{"compound": "barium calcium titanium oxide Ba2CaTi3O9", "space_group": "P4/mmm, #123", "system": "(001) in-plane biaxial strain of +1%", "method": "PBE", "volume [Å³ per atom]": 12.8}
{"compound": "ordered MoS1.25Se0.75", "space_group": "P3m1, #156", "method": "GFN1-xTB (tight binding)", "remark": "doubtful: it relaxed to a cell whose proportions differ from the given one's by over 8%", "volume [Å³ per atom]": 18.8}